First-principles data

## Ba4SiCl4 (C2/m)
HSE06 results
calculated largest energy gap near the Fermi level: 0.811 eV
calculated HOMO-LUMO gap: 0.811 eV

## ZrTiPt10 (C2/m)
PET-OMat-S (machine-learned potential) results
Hill-averaged shear modulus G_H: 80.71 GPa
Young's modulus E in the Hill approximation: 216.4 GPa
maximum phonon frequency at Γ (simulation cell): 211.7 1/cm
ΔH_mix relative to TiPt5 (Cmmm) and ZrPt5 (Cmmm): 6.049 meV atom⁻¹
isotropic Poisson ratio (VRH): 0.341
speed of sound (longitudinal, polycrystalline): 4.283 km/s